Computed values

According to HSE06, Li7AsN4 (P42/nmc) has a computed smallest direct gap of 4.10 eV and a computed Eg^SOC of 4.10 eV.
According to HSE06, C3H7ClN8 (P-1) has a computed smallest direct gap of 5.25 eV and a computed Eg^SOC of 5.25 eV.
According to HSE06, triclinic Mn2V3W(PO4)6 (P1) has a computed smallest direct gap of 2.15 eV.
At the HSE06 level, PrNdS2F2 (P4mm) (remark: 4f levels left out) shows a computed smallest direct gap of 2.16 eV.